Calculated properties

At the mBJ level, RbNaZnSe2 in C2/c shows a theoretical direct band gap of 3.623 eV.